Simulation summary

## trigonal ordered In0.5Ga0.5Bi (P3m1, No. 156)
optB88-vdW results
N(E) within ~0.2 eV of EF: 0.095 states/eV per atom

## Zn3Sn3Se5Te (C2/m)
PBEsol results
ΔHf: -0.3 eV per atom

## tetragonal SnZn3Co4 (I4/mmm, No. 139), in the unit cell of Rh4Zn3Sn
LDA results
N(E) within ~0.2 eV of EF: 0.884 states/eV per atom

## rhombohedral In3Se4 (R-3m, No. 166), uniaxial strain ∥ [1-100]: -2.4%
LDA results
N(E) within ~0.2 eV of EF: 0.164 states/eV per atom

## La2YCu3O6 (C2/m), +3% biaxial strain in the (001) plane, other dimensions held
PBEsol results
remark: doubtful
electron band mass: 0.78 m_0

## orthorhombic Cu4P2O9 (Pnma, No. 62)
r²SCAN results
remark: without LO-TO splitting
highest Γ-point phonon frequency: 1215 1/cm

## monoclinic Tl2Cu2SiGeSe8 (C2, No. 5)
PBEsol results
volume: 25 Å³/atom

## BiOI, two-dimensional (2D) nanosheet, both in-plane lattice constants changed by +0.75%
PBEsol results
electron affinity: 4.9 eV

## rhombohedral Zn3N2 (R-3c, No. 167)
PET-OMat-S (machine-learned potential) results
elastic modulus C44: 26.26 GPa
Hill-averaged Poisson ratio: 0.376
vL (polycrystal): 5.360 km s⁻¹
transverse acoustic velocity vT in polycrystalline form: 2.391 km s⁻¹
elastic-constant Debye temperature TD: 353.5 K

## orthorhombic WScO4 (Cmmm, No. 65)
LDA results
N(E) within ~0.2 eV of EF: 0.367 states/eV per atom

## monoclinic Al4CoNb2 (Cm, No. 8), FM spin arrangement
HSE06 results
remark: doubtful: it includes the strain energy of another functional's geometry
ΔHf: -0.3 eV per atom

## Ta5Al (C2/m)
HSE06 results
volume: 18 Å³/atom

## trigonal Ti2RuO6 (P312, No. 149), biaxially strained by -0.75% in the (0001) plane
mBEEF results
N(E) within ~0.2 eV of EF: 0.292 states/eV per atom
spin polarisation near the Fermi level: -99.09 %
largest local spin magnetic moment μ_spin: 1.349 μB

## orthorhombic SnAl2Mn3 (Cmmm, No. 65)
HSE06 results
N(E) within ~0.2 eV of EF: 0.409 states/eV per atom
spin polarisation near the Fermi level: -56.96 %
largest local spin magnetic moment μ_spin: 3.557 μB

## rhombohedral BiSbSeTe2 (R3m, No. 160)
PET-OMat-S+D3(BJ) (machine-learned potential) results
ΔHf: -0.2 eV per atom

## Na2LiCa6N3Se3 (C2/m)
PET-OMat-S (machine-learned potential) results
volume: 20 Å³/atom